Sc on Al's site in alpha-Al2O3 (R-3c) (charge -1, spin 1/2, about C1 symmetry, nucleus: Al with 6 O at 1.84 to 2.00 Å, 2.85 Å from the atom with the most spin) was studied in DFT-HSE06 (remark: the isotropic part lacks core polarization), where its isotropic ²⁷Al HFCC equals 6.95 MHz and its axial part b of the aluminum-27 hyperfine interaction (A∥ = A_iso + 2b) equals 0.59 MHz.